DFT-LDA predicts that ZnSnO2 in P21/m has an effective mass of electrons of 0.39 mₑ.
GGA-PBE predicts that Zn3Se2Te in P63mc has an effective mass of electrons of 0.09 mₑ.
GGA-PBE predicts that Al4GaIn2P7 in Imm2 ((001) biaxial strain, ε = -1%) has an effective mass of electrons of 0.35 mₑ.
GGA-PBE gives InBAlN3 in Cm an effective mass of electrons of 0.27 mₑ.
r2SCAN+D4 gives cubic lanthanum aluminate an effective mass of electrons of 0.54 mₑ.
revTPSS predicts that Ti2MgBaO6 in Pmm2 (remark: doubtful) has an effective mass of electrons of 1.01 mₑ.
r²SCAN predicts that ZnMgH3F in Amm2 has an effective mass of electrons of 0.42 mₑ.
LAK predicts that Al2Sc5N7 in C2/m has an effective mass of electrons of 0.34 mₑ.
GGA-PBEsol predicts that AlIn2P2As in P3m1 has an effective mass of electrons of 0.07 mₑ.
GGA-PBE predicts that ScY2AlO6 in P-6m2 has an effective mass of electrons of 0.91 mₑ.
GGA-PBE predicts that LaKSTe in R3m has an effective mass of electrons of 0.71 mₑ.
optB88-vdW gives orthorhombic germanium monosulfide in Pnma an effective mass of electrons of 0.32 mₑ.
DFT-LDA gives LiRbO in P63/mmc an effective mass of electrons of 0.36 mₑ.
GGA-PBE gives AlGa5P3As3 in Pmm2 (-1% strain applied along the [001] axis) (remark: doubtful) an effective mass of electrons of 0.31 mₑ.
r²SCAN gives alpha-Ga4GeO8 (shear strain of +2.25% between the [010] and [001] directions) an effective mass of electrons of 0.28 mₑ.
GGA-PBEsol gives Ga2Zn4O7 in P63/mmc (+1.5% strain along the [11-20] axis, no transverse cell relaxation) an effective mass of electrons of 0.17 mₑ.